[r2SCAN+U] Co7F16Pb (C2): density = 5.18 g/cm³, energy above competing phases = 50 meV/atom
[r²SCAN] Ca2N5Sb2Zr10 (I-4m2): density = 6.04 g/cm³, cohesive energy = 6.08 eV/atom, states at Fermi level = 0.47 per eV per atom
[r²SCAN] N5TaTi4 (Immm): density = 7.55 g/cm³, energy above competing phases = 55 meV/atom, cohesive energy = 6.82 eV/atom, states at Fermi level = 0.43 per eV per atom
[r2SCAN+rVV10] InLi5Te3 (Cmcm): density = 3.85 g/cm³, energy above competing phases = 38 meV/atom, cohesive energy = 3.02 eV/atom
[GGA-PBEsol] N3Pt2Ta4 (P63/mmc): density = 17.19 g/cm³, energy above competing phases = 128 meV/atom, states at Fermi level = 0.30 per eV per atom
[rev-vdW-DF2] BrIZn (Pmmn): density = 4.67 g/cm³, energy above competing phases = 11 meV/atom
[r²SCAN] Al6F27RbSi2 (P63/mmc): density = 2.51 g/cm³, energy above competing phases = 33 meV/atom, cohesive energy = 5.22 eV/atom
[r²SCAN] F2SSi (Amm2): density = 2.16 g/cm³, energy above competing phases = 33 meV/atom, cohesive energy = 4.68 eV/atom